Within PBEsol+DMFT, triclinic ordered TiPtS3Te0.5Se0.5 (P1, no. 1) is found to have a largest lasting magnetic moment of any d shell in the paramagnetic regime of 0.048 μB and a largest unscreened (instantaneous) d-shell local moment of 1.477 μB.
Within HSE03, tetragonal Fe2PtPdNi4 (P4/mmm, no. 123) is found to have a DOS near E_F (about ±0.2 eV) of 0.281 states/eV per atom, a spin polarization ratio near the Fermi energy of -51.41 % and a maximum local spin moment of 3.605 μB.
Within r2SCAN meta-GGA, tetragonal BaLa2CaS5 (I4/mcm, no. 140) is found to have an E_f of -2.4 eV atom⁻¹.
monoclinic SrLaAgSe3 (C2/m, no. 12) was studied in HSE06 hybrid DFT, where its computed E_g (direct) equals 1.771 eV.
Within PET-MAD-S 1.6 (machine-learned potential), tetragonal ordered Ba0.75Ca0.25TaIr (I4mm, no. 107) is found to have a Voigt–Reuss–Hill shear modulus of 29.02 GPa, a Hill Young's modulus E_H of 72.59 GPa, a C11 of 147.0 GPa, a C12 of 58.75 GPa, a C13 of 18.64 GPa and a C33 of 44.02 GPa.
monoclinic HfVSe4 (P21/m, no. 11) (FM ordering) was studied in rev-vdW-DF2, where its DOS near E_F (about ±0.4 eV) equals 0.475 states/eV per atom, its spin polarization ratio near the Fermi energy equals 45.67 % and its maximum local spin moment equals 1.097 μB.
triclinic Zr4ZnCdO (P-1, no. 2) was studied in DFT (PBEsol), where its DOS near E_F (about ±0.4 eV) equals 0.802 states/eV per atom.
Within DFT (PBEsol), trigonal La3Y2LuO9 (P3m1, no. 156) (-2.25% (10-10) biaxial strain) is found to have a computed E_g (direct) of 3.347 eV.
triclinic ordered Mg0.2Cd0.6Zn0.2S0.6Se0.4 (P1, no. 1) (P1-ordered, unlike-pair fraction 47%) was studied in HSE06 hybrid DFT, where its E_f equals -0.9 eV atom⁻¹.
Within r2SCAN meta-GGA, SrPb2Te3 (P-3m1) (on the lattice of SrSn2Te3) is found to have a hole effective mass (harmonic mean over directions) of 0.232 m0, a Voigt–Reuss–Hill shear modulus of 25.70 GPa, a Hill Young's modulus E_H of 65.33 GPa, a C11 of 79.72 GPa and a C12 of 23.62 GPa.
A 2D slab of Re2MoS6 was studied in SCAN, where its DOS near E_F (about ±0.2 eV) equals 0.667 states/eV per atom.
Within PET-MAD-S 1.6 (machine-learned potential), Tl2RbAsF6 (Fm-3m) is found to have a lowest q = 0 optical phonon frequency ν_opt (minus sign if imaginary) of -131.1 1/cm.